orthorhombic Ag1 Pd8 Si2 (Immm)
functional: r²SCAN
mean Bader basin volume (Pd): 15.8 Å³
mean Bader basin volume (Ag): 14.8 Å³
mean Bader basin volume (Si): 11.0 Å³

trigonal Al2 F9 V1 (P-3m1)
functional: r2SCAN+U
quadrupole coupling size (V): 10.6 MHz
highest NQR line (V): 2.26 MHz

triclinic C12H22Cl2CoN2O12 (P-1)
functional: r2SCAN+U+rVV10
magnetisation: 0.071 T

Cs2Sr2(CO3)3 (I213)
functional: r²SCAN
r2SCAN gap without the coupling: 5.27 eV

orthorhombic Ir2 Ni1 Se5 (Cmcm)
functional: r2SCAN+rVV10
electrons per atom (filled shells, Ni 3d): 8.6
band centre from the Fermi level (filled shells, Ni 3d): -2.74 eV
electrons per atom (filled shells, Ir 5d): 7.6
band centre from the Fermi level (filled shells, Ir 5d): -3.28 eV
electrons per atom (filled shells, Se 4p): 4.3
band centre from the Fermi level (filled shells, Se 4p): -3.88 eV

HgUCl4 (C2/c)
functional: r2SCAN+rVV10
site moments (U): 1.87 μB

trigonal Ca1 Mg2 Si2 Sr1 (P-3m1)
functional: r²SCAN
width of hyperbolic range: 0.00 eV
mean interband ε2 from 800 to 2500 nm: 3.4

Rb2TlPbF6 (C2)
functional: r²SCAN
net magnetic moment: 0.00 μB per atom

trigonal H2 Np2 P1 Se1 (P-3m1)
functional: r²SCAN
magnetisation: 0.81 T
spin polarisation at Fermi level: 100 %

AgSnTeS4 (Imma)
functional: r²SCAN
plasma frequency: 2.41 eV
rms Fermi velocity: 3.99 ×10⁵ m/s
resistivity times mean free path: 35.9 ×10⁻¹⁶ Ω m²
lowest plasma frequency: 1.83 eV
highest plasma frequency: 3.28 eV
resistivity times mean free path along best axis: 19.6 ×10⁻¹⁶ Ω m²

orthorhombic Ir2 Ti3 V1 (Pmmm)
functional: r²SCAN
field gradient Vzz (V): 4.45 ×10²¹ V/m²
field gradient's asymmetry (V): 0.55
quadrupole coupling size (V): 5.59 MHz
highest NQR line (V): 1.16 MHz

orthorhombic As1 Mn1 V1 (Pnma)
functional: r²SCAN
field gradient Vzz (V): 1.86 ×10²¹ V/m²
field gradient's asymmetry (V): 0.38
quadrupole coupling size (V): 2.34 MHz
highest NQR line (V): 0.494 MHz
field gradient Vzz (Mn): -1.47 ×10²¹ V/m²
field gradient's asymmetry (Mn): 0.98

Sc4BiSbSe2 (P2/m)
functional: r²SCAN
resistivity times mean free path along worst axis: 23.2 ×10⁻¹⁶ Ω m²

La2RhIrGe2 (Pmc21)
functional: r²SCAN
states at the Fermi level: 0.51 per eV per atom

tetragonal B2 La1 Ru2 (I4/mmm)
functional: r²SCAN
colour CIELAB (L*): 70
colour CIELAB (a*): -1
colour CIELAB (b*): 2
colour CIELAB (C*): 3

Pt3CuB (C2/m)
functional: r²SCAN
formation energy: -0.24 eV per atom